Calculated properties

Crystal, Space group, Case, Functional, Remark, Result
Sn3Ge5Se3Te5, "Pm, No. 6", -, PBEsol, -, calculated gap between the highest occupied and lowest unoccupied levels 0.103 eV
MgNbRuAl, F-43m, "neutral Ru-on-Al antisite, 32-atom cell", optB86b-vdW, "doubtful: the moment doesn't fit the electron count, so bands are partly filled on this k-mesh", calculated gap between the highest occupied and lowest unoccupied levels 0.000 eV
In7As2Sb5, "P1, No. 1", "Cd-for-In substitution (site 1 of 7), 1 in 14", HSE06, -, calculated gap between the highest occupied and lowest unoccupied levels 0.000 eV
KNbO3, "Amm2, No. 38", "Si-for-O substitution (6-fold site), 1 in 18", HSE06, -, calculated gap between the highest occupied and lowest unoccupied levels 1.294 eV; net magnetic moment of the simulation cell (spin only) 2 Bohr magnetons
β-SeO2, "Pmc21, No. 26", "H-for-O substitution (site 3 of 3), 1 in 16", HSE06+D3(BJ), -, calculated gap between the highest occupied and lowest unoccupied levels 1.597 eV; net magnetic moment of the simulation cell (spin only) 1 Bohr magnetons; largest single-site spin moment (m_max) 0.204 Bohr magnetons
InGaSe2, "P-6m2, No. 187", "Sn-for-Ga substitution (next to 1 In and 3 Se), 1 in 12", HSE06+D3(BJ), -, calculated gap between the highest occupied and lowest unoccupied levels 0.000 eV; largest single-site spin moment (m_max) 0.163 Bohr magnetons
Ga3AlAs2Sb2, P1, "neutral H interstitial, 32-atom cell", HSE06, -, calculated gap between the highest occupied and lowest unoccupied levels 0.000 eV
hexagonal WSi2, -, "Nb-for-Si substitution, 1 in 18", HSE06, -, calculated gap between the highest occupied and lowest unoccupied levels 0.000 eV
ZnSnSb2, "I-42d, No. 122", "Mn-for-Sn substitution, 25% Mn", SCAN, "doubtful: the moment doesn't fit the electron count, so bands are partly filled on this k-mesh", calculated gap between the highest occupied and lowest unoccupied levels 0.000 eV
HfTe5, "Cmcm, No. 63", "vanadium-for-Hf substitution, 1 in 6", r2SCAN+rVV10, "doubtful: the moment doesn't fit the electron count, so bands are partly filled on this k-mesh", calculated gap between the highest occupied and lowest unoccupied levels 0.000 eV
ilmenite-type CuVO3, R-3, "Ir substituting for Cu, 1 in 8", TASK, -, calculated gap between the highest occupied and lowest unoccupied levels 0.000 eV
PdCuGaO4, "Imma, No. 74", "Co-for-Pd substitution, 1 in 4", r2SCAN, -, calculated gap between the highest occupied and lowest unoccupied levels 0.000 eV
gamma-InSe, "R3m, No. 160", -, vdW-DF3-opt2, -, calculated gap between the highest occupied and lowest unoccupied levels 0.184 eV
Ag2HgGeTe4, "I-4, No. 82", "neutral Hg monovacancy, 32-atom cell", PBEsol, -, calculated gap between the highest occupied and lowest unoccupied levels 0.000 eV
Ba4PtO6, "R-3c, No. 167", "neutral interstitial Ba, 44-atom cell", LDA, -, calculated gap between the highest occupied and lowest unoccupied levels 0.509 eV
Hg2Zn5Se2Te5, "P1, No. 1", -, LDA, -, calculated gap between the highest occupied and lowest unoccupied levels 0.165 eV